Computed values

Crystal  Space group  Case  Functional  Remark  Result
Pb$_2$AlNbO$_6$  P4/mmm  -  r²SCAN  -  volume 12.2 Å³/atom
NaCaAt$_3$  P6$_3$/mmc  under an applied pressure of 3 GPa  r²SCAN  without LO-TO splitting  highest-frequency Γ mode without LO–TO splitting 274 cm-1
Ba$_2$SrCa$_3$Mg$_6$  C2/m  -  PBEsol  -  mean interatomic distance between barium and its 14 nearest neighbouring atoms 3.770 Å; mean interatomic distance between strontium and its 14 nearest neighbouring atoms 3.755 Å
AgInSb  P4/nmm  -  r²SCAN  -  calculated bandgap 0.00 eV
Au2HgSnS3Te  Cm  -  PBEsol+D3(BJ)  -  calculated bandgap 0.00 eV
BaSrZnTeO6  F-43m  -  LDA+U  -  volume 12.5 Å³/atom
Zr$_5$Al  Cmmm  -  HSE06  -  lowest Γ-point phonon frequency excluding acoustic modes (imaginary reported as negative) 105.7 cm-1
tetragonal rutile tin(IV) oxide  -  uniaxial strain ∥ [110]: +0.8%  r²SCAN  -  lowest Γ-point phonon frequency excluding acoustic modes (imaginary reported as negative) 123.1 cm-1